gaseous CH3Si(CH)(CH3)2 by ωB97M-V//ωB97X-D3(BJ) (remark: not checked against measurements) => EA_ad 0.88 eV
gaseous TiF2(NH2), name: amidodifluorotitanium by ωB97M-V//ωB97X-D3(BJ) (remark: not checked against measurements; a ground state's spin is unsure; spin-contaminated) => EA_ad 0.53 eV, VDE of the anion 0.95 eV
gaseous NEtMe, name: ethylmethylaminyl radical by PBE0-D3(BJ)//ωB97X-D3(BJ) (remark: this method's mean absolute error is over its lab check's limit) => EA_ad 0.49 eV
gaseous GaMe3(NH3), name: amminetrimethylgallium by PBE0-D3(BJ)//ωB97X-D3(BJ) (remark: not checked against measurements; the ion is at best metastable; a dipole-bound anion wouldn't show in this basis) => AEA (anion consists of loosely bound fragments) -0.60 eV
gaseous CF3CHF, name: 1,2,2,2-tetrafluoroethyl radical by PBE0-D3(BJ)//ωB97X-D3(BJ) (remark: this method's mean absolute error is over its lab check's limit) => EA_ad 1.28 eV
gaseous Hf(OMe)4(PH3), name: tetramethoxo(phosphine)hafnium by B2GP-PLYP-D3(BJ)//ωB97X-D3(BJ) (remark: not checked against measurements; the ion is at best metastable) => EA_ad -0.54 eV, VDE of the anion 0.72 eV
gaseous P2H4, name: diphosphane by r²SCAN-D4//ωB97X-D3(BJ) (remark: not checked against measurements; the ion is at best metastable) => EA_ad -0.11 eV, VDE of the anion 0.81 eV
gaseous SiMe(CF3), name: methyl(trifluoromethyl)silicon by ωB97M-V//ωB97X-D3(BJ) => EA_ad 1.26 eV